Simulation summary

Crystal	Space group	Case	Functional	Remark	Result
SnSb₂Te₄	R3̄m, no. 166	2D slab, 1L nanosheet	HSEsol	-	EA 4.34 eV
ZnMgO₂(010) surface	Pmc2₁, no. 26	16.8 Å slab	rigid-ion Morse (force field)	-	E_surf 1.22 J/m2
SnGe2Se3	P3m1	(11-20) surface, 8.0 Å film	rSCAN	-	computed min. direct gap 0.955 eV
Hf5Zr	P-6m2	-	DFT-PBE	doubtful: it includes the strain energy of another functional's geometry	ΔH_mix from the P6/mmm end members Zr and Hf -10.88 meV atom⁻¹